Simulation summary

amorphous InGaZnO4 quenched at 3 K/ps, O atom (bonded to 3 In and 1 Ga at 1.88 to 2.31 Å), defect-free, quenched sample 5; HSE06 on r²SCAN geometries (remark: such values missed their lab check; a learned potential made the glass); nuclear quadrupole coupling constant C_Q of ¹⁷O: 2.86 MHz